First-principles data

Calculations on the initial uptake of MoO2Cl2 after the inhibitor butanethiol (100 Pa; a layer with a one-molecule gap in each cell wherever it stays) on bare TiC(100) versus amorphous HfO2 with 6.7 OH per nm² (precursor supplied at 10 Pa) with transition-state theory on r2SCAN+rVV10 (no better than guessing on published processes) (remark: this method missed its lab check on sticking probabilities; first steps on ideal surfaces, not a film's selectivity; one patch of a glass that a learned potential made; this approach missed its lab check on selectivity) yield a log10 of the uptake rate on TiC(100) over that on HfO2 at 250 °C of 0.0.